Simulation summary

Crystal, Space group, Case, Method, Remark, Result
tetragonal rutile stannic oxide, -, "O_i, ground-state configuration in each charge state", HSE06, not checked against measurements, "P_min (q = 0), lowest principal value of the elastic dipole tensor P_ij (P > 0 for expansion) 0.5 eV; second-largest principal component of the elastic dipole tensor for charge state 0 (positive if the defect expands the lattice) 12.1 eV; maximum eigenvalue of the elastic dipole tensor P_ij for q = 0 (positive = expansive) 13.8 eV"
bare W(110), -, "reaction [C5H4N]* + HfI4 → I* + [C5H4N]HfI3* at a full inhibitor layer of pyridine (bound by pyridine → C5H4N* + ½ H2; 4.7 per nm²), less one molecule per cell,, 1.48 nm² cell, gas at 10 Pa", transition-state theory on optB88-vdW//r2SCAN+rVV10, "not checked against measurements; from a constrained structure, not a true saddle; the top may be a constrained point on the way into the layer; with estimated vibrations", "log10(net TOF / s⁻¹) at 150 °C, without competing reactions -4.6; log10(net TOF / s⁻¹) at 250 °C, without competing reactions -5.9; log10(net TOF / s⁻¹) at 350 °C, without competing reactions -7.3"
gas-phase dissociative ionization e⁻ + SiH3(NHtBu) → SiH3⁺ + NHtBu + 2 e⁻, -, -, B2GP-PLYP-D3(BJ)//ωB97X-D3(BJ), not checked against measurements, thermodynamic threshold (T = 0 K) 12.10 eV
gaseous NiCl(py), -, name: chloro(pyridine)nickel, ωB97M-V//ωB97X-D3(BJ), not checked against measurements; an electronic state is unsure, adiabatic ionization energy 7.38 eV
Y-substituted polar orthorhombic Hf0.5Zr0.5O2 with Y on 12.5% of cation sites and 3.12% of the O sites vacant to compensate it, -, "single-domain (001) epitaxial film at +2% in-plane biaxial strain, single Hf14Zr14Y4O62 SQS, 1 ∥ long axis, 3 ∥ polarization defined relative to the fluorite phase", r2SCAN+rVV10, not checked against measurements, elastic constant C44 73 GPa; elastic constant C55 55 GPa; elastic constant C66 87 GPa
L12 Cu3Au, No. 221, "no grain boundaries, completely diffuse surface scattering, orientation average", r2SCAN with spin–orbit coupling + a Boltzmann size-effect model, not checked against measurements; its bulk resistivity comes from a calculation that missed its lab check, electrical resistivity as a 5 nm thin film at 295 K 12.1 micro-ohm cm; electrical resistivity as a 10 nm thin film at 295 K 8.13 micro-ohm cm; electrical resistivity as a 20 nm thin film at 295 K 5.91 micro-ohm cm; electrical resistivity as a 50 nm thin film at 295 K 4.45 micro-ohm cm
bare Ru(0001), -, "surface Ru atom (bonded to 9 Ru, and to Cl of the adsorbate; level with the adsorbate-free surface's top heavy atom) beside intact adsorbed HCl, coverage 0.99 per nm²", RPBE ΔSCF on r2SCAN+rVV10 geometries, "at best metastable, as a reacted form is lower", "Ru 3d5/2 BE (vs. E_F, one-point calibration to experiment) 279.72 eV; binding energy offset of the ruthenium 3d5/2 photoemission peak from the substrate's own peak -0.27 eV"
monoclinic hafnia, -, "Ba_Hf-Si_Hf complex, charge -2, C1 symmetry, local vibrational mode: the highest of 2, mainly a stretch of O-Si", HSE06 at r2SCAN's lattice, "its lab check passed, but had no case like this", mode frequency (harmonic) 896 cm-1
non-crystalline Ta2O5 with 4.7 surface OH groups per square nanometer, -, "bis(ethylcyclopentadienyl)ruthenium adsorbed on a full inhibitor layer of bis(dimethylamino)dimethylsilane (bound by SiMe2(NMe2)2 + H* → SiC4H12N* + C2H7N; 3.1 per nm²), 1.27 nm² surface unit cell", HSE06-D3(BJ)//r2SCAN+rVV10, not checked against measurements; one patch of a glass that a learned potential made; the slab has a lower form, "molecular E_ads, negative for exothermic adsorption -0.66 eV"
amorphous In-Ga oxide (In:Ga = 3:1), -, "O atom (bonded to 3 In at 2.02 to 2.11 Å), defect-free, quenched sample 2", r2SCAN with semicore states, such values missed their lab check; a learned potential made the glass, ¹⁷O quadrupole coupling C_Q (eQV_zz/h) 4.96 MHz
gas-phase reaction Zn(C2H5)F → ZnHF + C2H4, -, -, optB88-vdW//PBE0-D3(BJ), not checked against measurements, enthalpy of reaction at 298 K 100.0 kJ mol⁻¹
Al(N(CH3)2)2(Me-amd)* → Al(N(CH3)2)(Me-amd)* + N(CH3)2* on the Al/Ir-terminated IrAl(110) surface, -, "Me-amd: N,N'-dimethylacetamidinate", harmonic transition-state theory on r2SCAN+rVV10//rev-vdW-DF2, the same calculation in rev-vdW-DF2 missed its lab check on barriers, log10 of the forward rate constant in s⁻¹ at 200 °C 5.0; log10 of the forward rate constant in s⁻¹ at 300 °C 6.9; log10 of the forward rate constant in s⁻¹ at 400 °C 8.1; log10 of the reverse reaction rate per site in s⁻¹ at unit coverages and 300 °C 1.1; log10 of the probability of reaction per surface impingement from the gas at 300 °C 0.0
wurtzite ZnO with Ca on 8.33% of the cation sites, -, "stress-free, one quasi-random Zn44Ca4O48 cell", r2SCAN+rVV10, not checked against measurements, k_t² 12.5 %
the hcp Ru(0001) / bcc Mo(110) junction, -, "the lowest in energy of 3 small samples, listed from the bottom up, matched at 15:14 surface cells, strained by up to 1.4%, each crystal's close-packed rows turned from the last one's by 11°, with about 25% of the atoms exchanged at random between the two interfacial planes", r²SCAN, "the mixing is imposed, and needn't be stable", "σ_Bader(Ru, bottom) -6.7 e/nm²; net sheet charge density of the upper Mo (Bader partitioning) 6.7 e/nm²"
an O vacancy with added 2 F near the interface of amorphous SiO2 on amorphous InGaZnO4 (model 2), -, 0.4 Å into the amorphous SiO2 from interface 1, HISS, one site in one model; shallow levels aren't counted, charge state stable throughout the band gap of amorphous InGaZnO4 0.00 e
carbon-doped germanium (Fd-3m) with a substitutional dopant concentration of 8.1×10²⁰ cm⁻³ (1.85 at.%), -, "non-SOC calculation, ordered array of neutral impurities, host at its undoped r2SCAN lattice constants, conduction band edge defined at L", HSE06 on r2SCAN geometries, not checked against measurements; the doped cell is a semimetal, conduction valley offset ΔE_Γ from the band edge (undoped host) -0.035 eV; position of the conduction band's Δ minimum (k = 0.81 ΓX) with respect to E_c before doping 0.318 eV; change in E_valley − E_c on doping for the conduction valley at k = 0.81 ΓX 0.167 eV
H segregated at the Σ9 (221)[1-10] symmetric tilt grain boundary in fcc Rh, -, 0.87 nm² per solute atom, RPBE, the same calculation in r2SCAN missed its lab check, "E_seg at the most stable segregation site, relative to an interstitial site in bulk Rh (negative if bound) -0.27 eV"
pair of neutral Rb and Ir atoms in vacuum, -, "spin-polarized (unrestricted), lowest state found", scalar-relativistic r2SCAN, -, net number of unpaired spins at a separation of 1.4 Å 0.00; net number of unpaired spins at a separation of 1.5 Å 0.00; net number of unpaired spins at a separation of 1.6 Å 0.00; net number of unpaired spins at a separation of 1.8 Å 0.00; net number of unpaired spins at a separation of 2 Å 2; net number of unpaired spins at a separation of 2.2 Å 2
amorphous In-Ga oxide (In:Ga = 1:5), -, "Ga atom (neighbours O at 1.83, 1.85 and 1.87 Å; nearest metal Ga at 2.71 Å; 1.9 Å from the defect) with the most spin in its sphere at an O vacancy (charge +1; the missing O was bonded to 3 Ga; nearest metals Ga at 1.5 Å, Ga at 1.9 Å, Ga at 2.1 Å, Ga at 3.2 Å and Ga at 3.5 Å)", r²SCAN, a learned potential made the glass; this form is never the stable one in HSE06, local s spin magnetization inside the PAW sphere 0.111 electrons; p-projected spin density integrated over the atomic PAW sphere 0.126 electrons; spin-up minus spin-down d occupation in the atom's PAW sphere 0.004 electrons
the reaction Al(C2H5)I* → Al(C2H5)* + I* on Al/Sc-terminated Al3Sc(111), -, -, rev-vdW-DF2, -, "TS Al···I distance (bond cleavage) 3.11 Å; abs(ν_imag) at the TS, rigid slab 51 cm-1; net adsorbate charge at the transition state from Bader analysis -0.48 e; ZPE difference between transition state and initial state -0.01 eV"
O solute occupying an interstice in the Σ9 (114)/[1-10] symmetric tilt GB of bcc Mo, -, "0.21 nm² of boundary per O atom, tensile test along the boundary normal at T = 0 K, in-plane lattice constants held fixed, 36-site bicrystal, shortest in-plane dimension 4.5 Å, boundary separation 14 Å", RPBE, "not checked against measurements; a rearranged structure's, as its atoms slid first; usually a few % past an instability", σ_ideal (peak normal tensile stress) 19.9 GPa
gas-phase ion-pair formation e⁻ + InMe2(StBu) → InMe(StBu)⁺ + CH3⁻ + e⁻, -, -, B2GP-PLYP-D3(BJ)//ωB97X-D3(BJ), not checked against measurements, thermodynamic threshold (T = 0 K) 8.66 eV
5-layer stack of MoS2 in AbA BcB CaC AcA BaB stacking, -, "stacking listed bottom to top, anions in uppercase", r2SCAN+rVV10, not checked against measurements, calculated energy gap 1.05 eV
the reaction Ni(tmeda)Cl2* + SiCl3* → Ni(tmeda)Cl* + SiCl4* on Si-terminated NiSi2(111), -, tmeda: tetramethylethylenediamine, harmonic transition-state theory on optB88-vdW//rev-vdW-DF2, "the same calculation in rev-vdW-DF2 missed its lab check on barriers; close to its periodic image, so may depend on the cell's size; the path may rise further; only an estimate, as no saddle converged", log10 of the forward rate constant in site⁻¹ s⁻¹ at 200 °C and unit coverages 6.5; log10 of the forward rate constant in site⁻¹ s⁻¹ at 300 °C and unit coverages 7.5; log10 of the forward rate constant in site⁻¹ s⁻¹ at 400 °C and unit coverages 8.2; log10 of the reverse reaction rate per site in s⁻¹ at unit coverages and 300 °C 2.5
diamond cubic silicon, -, "Ge_Si-Si_i complex, charge -1, spin 1/2, about Cs symmetry, nucleus: Si with 4 Si at 2.36 to 2.37 Å, 2.94 Å from the atom with the most spin, mean of 2 alike", DD-PBE0 on HSE06 geometries, probably depends on the cell's size; sensitive to the k-mesh, spin density integrated over the atom's Voronoi cell 0.028 electrons
reaction H2* → 2 H* on Si-terminated tetragonal MoSi2(112) precovered with 16.9 Si per nm², -, 1.24 nm² surface supercell, RPBE//rev-vdW-DF2, the layer has a lower arrangement that the search missed; the surface itself rearranges; counts from the reactant's rearranged layer, "apparent activation barrier, referenced to the gas-phase reactant 0.81 eV; transition-state destabilisation relative to the clean surface, both energies referenced to the gas (positive = less stable) 0.00 eV"
W interstitial defect inside an unsupported 2H-WSe2 monolayer with 4% in-plane biaxial tensile strain, -, -, HSE06, "such sites, shapes and spins missed their lab check", overall spin moment when the charge is +1 1 Bohr magnetons; overall spin moment when the charge is 0 0.0 Bohr magnetons
clean (0001)-oriented α-Al2O3 surface, -, "surface O atom (bonded to 5 Al; 2.2 Å below the adsorbate-free surface's top heavy atom; one of 3 alike) beside the adsorbed product of the step SiMe3(NMe2) → SiMe3* + NMe2*, adsorption density 0.73 nm⁻²", r2SCAN ΔSCF on r2SCAN+rVV10 geometries, "its lab check passed, but had no case like this; the product may have lower forms", "O 1s binding energy (referenced to the vacuum level of the adsorbate-free surface, calibrated to one measured line) 535.79 eV; binding energy offset of the oxygen 1s photoemission peak from the substrate's own peak 0.45 eV; initial-state component of the O 1s binding energy shift with respect to the substrate line 0.54 eV; final-state (screening) contribution to the O 1s binding energy shift from the substrate line -0.09 eV"
β-Ga2O3 (C2/m) with Sc on 4.17% of the Ga sites (1.6×10²¹ cm⁻³), -, "periodic array of neutral dopants, site beside 6 O, at the undoped r2SCAN lattice, site symmetry m, no spin-orbit coupling", TASK on r2SCAN geometries, not checked against measurements, "doping-induced valence band edge shift (aligned at the host cores) -0.021 eV; Bloch character retained by the valence band edge 99 %; projection of the VBM state onto Sc 0.1 %; energy shift of the bottom of the conduction band on doping, with the cores of the host atoms lined up 0.141 eV; spectral weight retained by the conduction band edge 96 %; proportion of the CBM wavefunction residing on Sc 0.5 %"
cubic rocksalt (B1) Al0.67Sc0.33N with 16.7% lutetium substitution on the cation sublattice, -, "cell and ions relaxed to zero stress, single Al24Sc16Lu8N48 SQS cell", PBEsol, the same calculation in HSE06 missed its lab check, calculated energy gap (counting any defect levels) 0.52 eV
InP (indium(III) phosphide), No. 216, "under uniaxial compression along [110], all other stress components relaxed", r²SCAN, -, transverse strain perpendicular to the loading direction and to [001] at 0.8% compressive strain 0.0 %; transverse strain perpendicular to the loading direction and to [001] at 2% compressive strain 0.0 %; transverse strain perpendicular to the loading direction and to [001] at 4% compressive strain 0.1 %; transverse strain perpendicular to the loading direction and to [001] at 6% compressive strain 0.1 %; transverse strain perpendicular to the loading direction and to [001] at 8% compressive strain 0.2 %; transverse strain perpendicular to the loading direction and to [001] at 10% compressive strain 0.3 %
reaction Ti(N(CH3)2)2Cl* + Al(CH3)3Cl* → Ti(N(CH3)2)2(CH3)Cl* + Al(CH3)2Cl* on Al-terminated Al3Ti(110), -, -, RPBE//rev-vdW-DF2, this method puts whole depositions too far uphill; an adsorbate has partly split, "reaction energy E_rxn, non-interacting separate adsorbates 0.34 eV"